With scalar-relativistic Hartree-Fock, we obtain for a neutral Cr atom interacting with a neutral Sb atom in vacuum (lowest electronic state found, relative to the separate atoms) (remark: not checked against measurements) an interaction energy (0.7 Å apart) of 627.9 eV, an interaction energy (0.8 Å apart) of 392.9 eV, an interaction energy (0.9 Å apart) of 259.0 eV, an interaction energy (1 Å apart) of 174.8 eV, an interaction energy (1.1 Å apart) of 117.4 eV and an interaction energy (1.2 Å apart) of 78.21 eV.

Calculations on a Ga atom (bonded to 4 O and 1 H; to 4 O without the defect; 1.99 Å from the defect) at an O vacancy holding two H (charge 0; as two H on metals; the missing O was bonded to 3 Ga; nearest metals Ga at 2.0 Å, Ga at 2.0 Å, Ga at 2.5 Å, Ga at 3.2 Å and Ga at 3.6 Å) in a-InGaO (In:Ga = 1:5) with HSE06 on r2SCAN geometries (remark: such values missed their lab check; a learned potential made the glass) yield a quadrupole coupling C_Q of ⁷¹Ga of 15.8 MHz.

With r2SCAN molecular dynamics, we obtain for one impact of a neutral 5 eV H atom on clean (110) surface of molybdenum (incident along the normal, aimed at a point 0.1 Å from the highest Mo atom, on a line that passes 0.10 Å from Mo at the top and 1.47 Å from Mo 2.1 Å below the top, slab at 0 K) (remark: not checked against measurements; one trajectory, not a mean; leaves out the loss to the electrons, which may be larger) an exit angle of the reflected H (from the normal) of 13 degrees and a scattering angle of the reflected H (from its incident direction) of 167 degrees.

Calculations on Ta vacancy in TaSi2 (P6222) with RPBE + transition-state theory with r2SCAN vibrations (remark: the same calculation in r2SCAN missed its lab check on diffusion in compounds; a lower path may exist) yield a log10 of the defect's own diffusion coefficient in cm²/s at 300 °C (along c) of -42.5.

Calculations on an O vacancy near the interface of amorphous HfO2 on amorphous In2O3 (0.0 Å into the amorphous HfO2 from interface 1, total charge +2, reaction: H in the O vacancy + H on a nearby anion → the vacancy + H2) with HISS (remark: one path at one site in one model; not checked against measurements) yield a reverse barrier of 0.17 eV.

Calculations on gaseous SnClI (name: chloroiodotin) with ωB97X-D3(BJ) yield a Sn-Cl distance of 2.352 Å, a Sn-I distance of 2.667 Å and a Cl-Sn-I angle of 98 degrees.

Calculations on gaseous (COF)2 (name: oxalyl fluoride) with binary-encounter-Bethe (BEB) theory on Hartree-Fock orbitals with an ωB97M-V threshold yield a peak total electron-impact ionization cross section of 6.78 Å².

With r2SCAN+SOC + Boltzmann transport, we obtain for YNi4B (P6/mmm) (remark: the same calculation in r2SCAN missed its lab check) a phonon-limited resistivity at 673 K (along a) of 71.7 μΩ cm, a phonon-limited resistivity at 673 K (along c) of 25.2 μΩ cm and a phonon-limited resistivity at 673 K (averaged over directions) of 44.4 μΩ cm.

Calculations on the gas-phase DEA reaction SnFI + e⁻ → SnI⁻ + F with ωB97M-V//ωB97X-D3(BJ) (remark: not checked against measurements) yield a thermochemical threshold energy at 0 K of 3.47 eV.

Calculations on the gas-phase protolysis MoO2Cl2 + HN(CH3)2 → MoO2(N(CH3)2)Cl + HCl with transition-state theory with Eckart tunneling on r2SCAN-D4//ωB97X-D3(BJ) (remark: the same calculation in ωB97M-V missed its lab check on rates) yield a log10 of the rate constant in cm³ molecule⁻¹ s⁻¹ (100 °C, high-pressure limit) of -18.4, a log10 of the rate constant in cm³ molecule⁻¹ s⁻¹ (200 °C, high-pressure limit) of -17.6, a log10 of the rate constant in cm³ molecule⁻¹ s⁻¹ (300 °C, high-pressure limit) of -17.0 and a log10 of the rate constant in cm³ molecule⁻¹ s⁻¹ (400 °C, high-pressure limit) of -16.6.

With HSE06 on r2SCAN+rVV10 geometries, we obtain for La in place of Hf paired with a vacancy of O at the 180° domain wall on (010) in polar orthorhombic (Pca21) Hf0.5Zr0.5O2 (with the tetragonal pattern kept and the polar layers in register, cations ordered in planes that alternate along c, charge +1, defect at (0, 0, 0) and (0.25, -0.25, 0.25) of the non-polar parent's cell, 3-fold O site, one defect per 53 Å² of wall, wall moving with oxygen staying in its cation tetrahedron) (remark: not checked against measurements; the defect changes its form as the wall passes; a layer can be half reversed, so the wall's places are only nominal; the defect's form is only metastable; the wall slides freely from some places; no true barrier, as the top lies below an end in this method; uncorrected for its images' field, which can attract the wall) a barrier for the wall to step through the defect (easier direction) of -0.012 eV and a barrier for the wall to step through the defect (harder direction) of 1.334 eV.

With transition-state theory on r2SCAN on r2SCAN+rVV10 geometries, we obtain for one NH3 molecule in SiO₂ with an amorphous structure (remark: not checked against measurements; a learned potential made the glass; uncertain by an order of magnitude or more; a real film may be far more permeable; in some cells a lower path may be missing) a log10 of the permeability in mol/(m s Pa) (dilute gas, 200 °C, median over 5 cells) of -20.9, a log10 of the permeability in mol/(m s Pa) (dilute gas, 400 °C, median over 5 cells) of -19.3 and a log10 of the permeability in mol/(m s Pa) (dilute gas, 900 °C, median over 5 cells) of -17.5.